Simulation summary

Within TM, Sn3Ge2 in Cm, No. 8 (+2.4% shear strain between [100] and [010]) is found to have a density of states within about 0.2 eV of the Fermi level of 0.433 states/eV per atom.
LaNiAl in P-62m, No. 189 (+1.6% biaxial strain in the (0001) plane) was studied in GGA-PBEsol, where its volume equals 19.6 Å³ per atom.